Compound, Symmetry, System, Method, Remark, Result
amorphous TiO2 with 4.1 OH per nm², -, "reaction O-H* + Hf(NMe2)4 → O-Hf(NMe2)3* + HNMe2 (Hf(NMe2)4 = tetrakis(dimethylamido)hafnium) at a full inhibitor layer of 3-hexyne (bound by hexyne + H* → C6H11*; 2.7 per nm²), less one molecule per cell,, 1.46 nm² cell, gas at 10 Pa", transition-state theory on HSE06-D3(BJ)//r²SCAN+rVV10, "not checked against measurements; from a constrained structure, not a true saddle; one patch of a glass that a learned potential made; the separated products may be too high; the top may be a constrained point on the way into the layer; with estimated vibrations", "log10 of the net rate per site in s⁻¹, ignoring competing reactions (150 °C) 2.0; log10 of the net rate per site in s⁻¹, ignoring competing reactions (250 °C) 1.0; log10 of the net rate per site in s⁻¹, ignoring competing reactions (350 °C) 0.3"
C2H6 adsorbed on bare monoclinic ZrO2(-111), -, "coverage 0.75 per nm², intact", ωB97M-V//r²SCAN+rVV10, -, adsorption energy (negative if bound) -0.44 eV
"H₂S adsorbed at the fluorinated (0001) face of α-Al₂O₃, 15.3 bridging F per square nanometre", -, associative (non-dissociative) adsorption at 0.73 nm⁻², rev-vdW-DF2//r²SCAN+rVV10, not checked against measurements, adsorption energy (negative if bound) -0.14 eV
H_i in an m-ZrO₂(010) stack between TiN(001) electrodes with 5.5 O/nm² in excess, -, "at interface 1, 2.0 Å away from the last atomic plane of the electrode, 9.2×10¹³ cm⁻²", DFT-PBEsol, one site in one model; its own relaxation would lower it; not checked against measurements, formation energy at the electrode's Fermi level (against H2 molecules) -0.25 eV
Be₃Nb, R3̄m, structure optimized with r2SCAN, r²SCAN + spin-orbit coupling, -, "product ρλ of resistivity and mean free path (constant mean free path, along a) 17.3 ×10⁻¹⁶ Ω m²; product ρλ of resistivity and mean free path (constant mean free path, along c) 23.9 ×10⁻¹⁶ Ω m²; product ρλ of resistivity and mean free path (constant mean free path, from the conductivity's mean over directions) 19.1 ×10⁻¹⁶ Ω m²"
Si(100)-(2×1) with one OH and one H coadsorbed on each dimer in a non-alternating arrangement along the row, -, "C atom (in C5H9N2, which has no bond to the surface; bonded to H, C and N; one of 2 alike) of reacted 1,3-dimethylimidazol-2-ylidene (turned into C5H9N2 (with H from the slab, with no bond to the surface)), surface coverage 0.85 nm⁻²", HSE06 ΔSCF on r²SCAN+rVV10 geometries, "other products may be lower; less sure, as electrons probably drifted into a level that the hole pulls down", "core-level C 1s binding energy (from the vacuum level of the adsorbate-free surface, calibrated to one measured line) 291.79 eV"
gas-phase Pt–I bond cleavage in PtI⁻ yielding Pt⁻ + I, -, -, ωB97M-V//ωB97X-D3(BJ), "not checked against measurements; unsure, as CCSD(T) disagrees; includes a large, rough spin-orbit shift", dissociation energy at 0 K 2.83 eV
"amorphous mixed oxide of indium, gallium and zinc in the atomic proportions 4:1:1", -, "O atom (neighbours Ga at 1.95 Å (which has 4 O), Zn at 1.99 Å (4 O), In at 2.22 Å (4 O), In at 2.27 Å (6 O); 2.79 Å from the defect) at an O vacancy (charge +1; the missing O was bonded to 4 In; nearest metals In at 1.8 Å, In at 2.1 Å, In at 2.2 Å, In at 2.6 Å and In at 3.6 Å)", DFT-r2SCAN, not checked against measurements; a learned potential made the glass; this form is never the stable one in HSE06, isotropic ¹⁷O hyperfine coupling -58.5 MHz; principal ¹⁷O hyperfine value (smallest in size) -45.4 MHz; principal ¹⁷O hyperfine value (middle in size) -45.6 MHz; principal ¹⁷O hyperfine value (largest in size) -84.7 MHz
the reaction AlH(CH3)2* → AlH(CH3)* + CH3* on Al/Ir-terminated IrAl(110), -, -, rev-vdW-DF2, this method missed its lab check; a bond is so stretched that an adsorbate may be little more than its pieces; it probably has a faster way to split, activation barrier from the adsorbed reactant 0.36 eV
reaction Rh(acac)(cod)* + O* → Rh(acac)* + cyclo[CH(O)CH2CH2CHCHCH2CH2CH]* on Rh(211), -, "acac: acetylacetonate, cod: 1,5-cyclooctadiene", RPBE//rev-vdW-DF2, this method puts whole depositions too far uphill, reaction energy (each species adsorbed separately) -0.26 eV
clean InP(001) with the (2×4) mixed-dimer reconstruction, -, "reaction Ga(C2H5)3(g) → Ga(C2H5)2* + C2H5* (dissociative adsorption; Ga(C2H5)2 goes to the P atom and C2H5 to the In atom) at the two atoms of one dimer (bare In and bare P), 2.77 nm² supercell", r²SCAN+rVV10, -, length of the new Ga-P bond in the product 2.30 Å; length of the new C-In bond in the product 2.19 Å
the gas-phase dissociation SnH(OMe)3⁺ → Sn(OMe)3⁺ + H, -, -, ωB97M-V//ωB97X-D3(BJ), not checked against measurements, dissociation energy at 0 K 1.44 eV
α-germanium(II) telluride, -, "Se substituting for Te (SeTe), Δμ_i = 0 for all elements, relative to the elemental phases", r²SCAN+rVV10 with HSE06 band edges, not checked against measurements, formation energy with Fermi level in mid gap -0.22 eV; most stable charge with Fermi level in mid gap 0.00 e
wolfram (W), Im3̄m, substitutional Rh on the W site at the maximum of the generalized stacking fault energy (GSFE) curve for 1/2[11̄1] slip on the (110) plane, RPBE on r²SCAN geometries, not checked against measurements, "segregation energy (on the site nearest the fault plane, negative if bound) -0.987 eV"
"Ir/Ir(111), single adatom at an A-type step with alternating Ir and In edge atoms", -, -, transition-state theory on r²SCAN+rVV10, "this method missed its lab check on barriers; the adatom is metastable, as it's lower once it enters or rearranges the surface; the added element's arrangement is assumed", rate per path of hopping along the step's foot (25 °C) 4e-09 s⁻¹; rate per path of hopping along the step's foot (100 °C) 6.6e-05 s⁻¹; rate per path of hopping along the step's foot (250 °C) 4.3 s⁻¹; rate per path of hopping along the step's foot (400 °C) 2000 s⁻¹
low-density amorphous InGaZnO₄ (5.24 g/cm³), -, "O atom (bonded to 4 In; to 3 In without the defect; 3.99 Å from the defect) at interstitial H (charge -1; as a hydroxyl; nearest metals Ga at 2.5 Å, In at 2.6 Å, In at 2.8 Å, In at 2.8 Å and In at 3.1 Å)", LAK on r²SCAN geometries, "such values missed their lab check; a learned potential made the glass; metals trap two of the electrons, and in HSE06 such forms are almost never as stable as charge +1", quadrupole coupling C_Q of ¹⁷O 3.48 MHz
eighth transition state in the aqueous cleavage of the Si-N bond of Si(OSiH3)(NH2)2-NHSiH3 (a cluster model of silicon oxynitride) by water (helped by H3PO4), -, "3 further explicit waters, etchant at 1 mol/L, associative path; at this point: Si-N breaks", B3LYP-D4/C-PCM, -, Si-N distance (bond to the leaving group) 2.491 Å; magnitude of the imaginary frequency 168 cm-1
vacant Ga site holding 3 added H near the interface between amorphous Al₂O₃ and the amorphous InGa₃Zn₂O₈ beneath it, -, "d_int = 2.2 Å (in a-InGa₃Zn₂O₈, from interface #1)", HISS, one site in one model; includes a wider rearrangement of the stack; not checked against measurements, passivation reaction energy (negative if exothermic) exchanging atoms with H2 molecules (Fermi level at mid-gap of amorphous InGa3Zn2O8) -6.83 eV
vacuum-separated Hf₀.₅Zr₀.₅O₂ (101) slab containing 4 cation planes and constructed from the non-centrosymmetric orthorhombic structure (space group Pca2_1), -, "polarization along c, alternating Hf and Zr planes, 1 F⁻ adsorbed on the positive surface and as many O replaced by F on the negative surface per 37 Å² cell", HSE06 on r²SCAN+rVV10 geometries, this method missed its lab check; the k-mesh can miss a band edge, "ionisation energy (from the bulk band edge, polarization's positive face) 7.94 eV; ionisation energy (from the bulk band edge, polarization's negative face) 8.90 eV"
4H-carborundum, -, "Mn substituting for Si (MnSi), 4H polytype, charge +1, spin 1, on the hexagonal site of Si, about C3v symmetry, nucleus: C with 4 Si at 1.88 to 1.89 Å, 4.74 Å from the atom with the most spin, mean of 6 alike", PBEsol on HSE06 geometries, may be spin-contaminated, isotropic ¹³C hyperfine coupling a 0.47 MHz; axial ¹³C hyperfine coupling b (A∥ = a + 2b) -0.16 MHz; net spin on the atom (in its Voronoi cell) -0.006 electrons
charge-compensated Ni-doped tetragonal Hf₀.₅Zr₀.₅O₂ (P42/nmc) with Ni on 6.25% of cation sites and vacancies on 3.12% of O sites, -, "fully relaxed Hf₁₅Zr₁₅Ni₂O₆₂ supercell, one special quasi-random structure", DFT-r2SCAN, not checked against measurements; the tetragonal cell has distorted in this method, shortest edge of the pseudocubic cell 5.082 Å; middle edge of the pseudocubic cell 5.086 Å; longest edge of the pseudocubic cell 5.171 Å
the reaction PF* → F* + P* on Ni/Si-terminated NiSi(111), -, -, rev-vdW-DF2, this method missed its lab check, activation barrier from the adsorbed reactant 0.42 eV
Br adatom on Si-terminated C54-TiSi₂(111) with 17.6 preadsorbed Si atoms per nm², -, supercell area of 1.36 nm², rev-vdW-DF2, the surface itself rearranges; the layer rearranges into a lower form than its reference; the layer has a lower arrangement that the search missed; the search may have missed a lower arrangement of the layer, net Bader charge on the adsorbate -0.65 e; work function change on adsorption 0.21 eV; highest harmonic wavenumber of the adsorbate 192 cm-1
"3C-SiC:Sb (F-43m, 1.56% of Si sites, [Sb] = 7.6×10²⁰ cm⁻³)", -, "periodic dopants in charge state q = 0, undoped lattice parameters from r2SCAN, w/o SOC", TASK on r²SCAN geometries, not checked against measurements, Fermi level above the conduction band edge (undoped host with as many electrons in rigid bands) 0.450 eV; density of states at the Fermi level (undoped host with as many electrons in rigid bands) 2.7e+21 per eV per cm³
imidazole adsorbed on bare Mo(110), -, associative (non-dissociative) adsorption at 0.89 nm⁻², r²SCAN+rVV10, this method missed its lab check, adsorption energy (negative if bound) -2.57 eV
the gas-phase dissociative electron attachment e⁻ + TiH2F → TiH2 + F⁻, -, -, B2GP-PLYP-D3(BJ)//ωB97X-D3(BJ), not checked against measurements, thermochemical threshold energy at 0 K 2.96 eV
c-diindium trioxide, -, "W substituting for In (WIn), Wyckoff 24d, CN = 6 (O), d_avg = 2.19 Å, μ_i = μ_i(elemental phase)", DFT-HSE06, a lower state may be missing; a hybrid suits this metal reservoir poorly; not checked against measurements, formation energy with Fermi level in mid gap -3.91 eV; most stable charge with Fermi level in mid gap 3 e; formation energy with Fermi level at valence band top (charge +3) -7.81 eV; formation energy with Fermi level at valence band top (charge +2) -5.40 eV
the gas-phase abstraction WOCl4 + SiCl3 → WOCl3 + SiCl4, -, -, ωB97X-D3(BJ), -, Hirshfeld charge on the W in the first product 0.63 e; Si-Cl distance (new bond in the second product) 2.02 Å; Si-Cl Mayer bond order (new bond in the second product) 1.25; Hirshfeld charge on the Si in the second product 0.34 e
H-terminated Ge(100)-(2×1) (one H per dimer atom), -, "etch step (*Ge)GeF3 + HF(g) → *GeH + GeF4(g) (HF breaking the last Ge-Ge back bond; once the site has reacted with 2 HF), cell area 1.28 nm²", RPBE//r²SCAN+rVV10, r2SCAN+rVV10 missed its lab check on barriers; a lower path may exist; may include the relief of strain in an etched pit, reverse barrier (from the adsorbed products) 1.16 eV
rhombohedral LaAlO3, R-3c, "H migration by the interstitial mechanism, path: the lowest for long-range travel within one plane, charge -1", DFT-r2SCAN, not checked against measurements, migration barrier 1.10 eV
titanium trialuminide (TiAl₃), I4/mmm, "oxygen trapped by the aluminum vacancy, most stable of the nonequivalent Al vacancy sites, O with 2 Al and 2 Ti neighbors", DFT-r2SCAN, -, shortest O-Al distance 1.94 Å; shortest O-Ti distance 1.98 Å; distance of O from the nearest ideal Al site (an occupied one) 1.86 Å; distance of O from the nearest vacated Al site 2.0 Å
rock salt AlN with Cr on 4.17% of the cation sites, -, "stress-free, one quasi-random Al46Cr2N48 cell", HSE06 on r²SCAN+rVV10 geometries, not checked against measurements, highest filled level relative to the wurtzite phase's (aligned at the anions) -0.82 eV; lowest empty level relative to the wurtzite phase's (aligned at the anions) 1.41 eV